At the DFT-r2SCAN level, NiNaIO6 in P312 (remark: signs depend on the cell's orientation) shows an ions' part of the Pockels coefficient (r22) of 0.75 pm/V and an ions' part of the Pockels coefficient (r41) of 0.05 pm/V.